First-principles data

MgAl$_2$TiO$_6$ (R3, rhombohedral), hydrogen interstitial (H$_\text{i}$) by HSE06 -> transition level above valence band (+1/-1) 4.28 eV, transition level below conduction band (+1/-1) 0.96 eV
KZn4P3 (potassium zinc phosphide) (No. 166), neutral missing K atom, K-rich by r²SCAN -> defect formation energy 1.82 eV